Simulation summary

Hf-containing OFF-type silica (0 Ge atoms) | PBE-D3 | binding of CH3CN 97.7 kJ/mol | density 1.75 g/cm³ | largest sphere that passes 5.9 Å